a P vacancy with added F near the interface of Al2O3 on In-terminated InP(001), 2.0 Å into the InP from interface 1, the upper cation-terminated (001) face of InP against Al2O3 by HISS (remark: one site in one model; one charge is only metastable; includes a wider rearrangement of the stack; the same calculation in HSE06 missed its lab check) → Et − Ev (-1/-2), InP 2.00 eV